Q: What does transition-state theory on RPBE//r²SCAN+rVV10 give for the etch step Cl2(g) → Cl (held as an anion, near the surface but with no covalent bond to it) + Cl (on a further Si and a further Si), with the surface's Si-Si parted (the first reaction of Cl2 near the Si-Si back bond of (*Si)2SiCl2; once the site has reacted with 1 HCl) on Si(100)-(2×1):H with one H on each dimer atom (1.18 nm² supercell) (remark: r2SCAN+rVV10 missed its lab check on barriers; a lower path may exist; another bond may react more easily)?
A: The log10 of the rate per vacant site in s⁻¹ for barrier crossing from the gas phase, 1 Torr and 25 °C is -11.8, the log10 of the rate per vacant site in s⁻¹ for barrier crossing from the gas phase, 1 Torr and 250 °C is -5.8 and the log10 of the rate per vacant site in s⁻¹ for barrier crossing from the gas phase, 1 Torr and 600 °C is -2.5.

Q: What does transition-state theory on HSE06-D3(BJ)//r²SCAN+rVV10 with a ωB97M-V cluster correction give for the etch step (*O)SiF3 + CF2(g) → SiF3-CF2-*O (CF2 inserting into the Si-O back bond; once the site has reacted with 2 HF) on F-terminated α-cristobalite SiO2(101) (4.9 F nm⁻²) (cell area 1.63 nm²) (remark: r2SCAN+rVV10 missed its lab check on barriers)?
A: The base-10 logarithm of the reaction rate in s⁻¹ per unoccupied site, starting from the gaseous reactant at 1 Torr and 25 °C is -13.7, the base-10 logarithm of the reaction rate in s⁻¹ per unoccupied site, starting from the gaseous reactant at 1 Torr and 250 °C is -7.7, the base-10 logarithm of the reaction rate in s⁻¹ per unoccupied site, starting from the gaseous reactant at 1 Torr and 600 °C is -4.3, the common logarithm of the rate coefficient in s⁻¹ for crossing the barrier from the adsorbed state at 25 °C is -9.4, the common logarithm of the rate coefficient in s⁻¹ for crossing the barrier from the adsorbed state at 250 °C is -0.8 and the common logarithm of the rate coefficient in s⁻¹ for crossing the barrier from the adsorbed state at 600 °C is 3.8.